{"compound": "(101) surface of α-cristobalite SiO₂ with 4.9 Q³ silanols/nm²", "system": "band of the O-H stretch of weakly hydrogen-bonded OH bonded to Si (one mode per cell) at the reacting site before the step O-MoCl4* + H2O → O-MoCl3(OH)* + HCl (earlier: MoCl5 binds at O-H and loses Cl as HCl), 1.6 nm² per periodic cell", "method": "r2SCAN+rVV10", "remark": "such values missed their lab check in r2SCAN+rVV10; rough for a hydrogen-bonded group", "anharmonic wavenumber estimated from a Morse potential [cm⁻¹]": 3497}